Simulation summary

## VRuCoPt (space group Pmmm)
DFT-r2SCAN results
density of states within about 0.2 eV of the Fermi level: 0.572 states/eV per atom
mean Fermi velocity: 4.256 10⁵ m/s
shear modulus (Hill average): 175.3 GPa
Young's modulus (Hill average): 436.9 GPa
Poisson's ratio (Hill average): 0.246
longitudinal speed of sound in a polycrystal: 6.296 km/s

## Pb7Bi2 (space group P-31m), -2.4% biaxial strain in the (0001) plane, other dimensions held
optB88-vdW results
remark: doubtful: the k-mesh, or the interpolation on it, may be too coarse
density of states within about 0.2 eV of the Fermi level: 0.628 states/eV per atom